Computed values

According to DFT-PBEsol, the (100) surface of SrCaTi2O6 (I-42m) (8.2 Å film) has a computed minimum direct band gap of 2.377 eV.

At the DFT (LDA) level, a sheet of SnSSe (C2/m) (1 layer) shows an E_f of -0.35 eV/atom.

According to PET-MAD-S 1.6 (machine-learned potential), the (11-20) surface of WMoB4 (R3m) (7.5 Å film) has an E_surf of 3.00 J/m².

At the MACE-MPA-0 (machine-learned potential) level, the (100) facet of MgHgZnTe3 (magnesium mercury zinc telluride) (No. 44) (8.9 Å thick film) shows an E_surf of 0.17 J/m².

According to DFT-PBEsol, Ba2BiSbO4Cl2 (Amm2) has an atomic volume of 20.8 Å3/atom.

According to DFT (r2SCAN), a neutral Pt vacancy (next to 3 In and 6 Y) in YPtIn (P31m) (27-atom cell) has a DOS near EF (about ±0.4 eV) of 0.607 states/eV per atom.

According to DFT (r2SCAN), the (010) surface of Ru2PtNi (Cm) (4.0 Å film) (remark: doubtful: it includes the strain energy of another functional's geometry) has an E_surf of 2.62 J/m².

According to DFT-PBE, an atomically thin sheet of GeSSe (remark: doubtful) has a VBM depth below vacuum of 6.07 eV.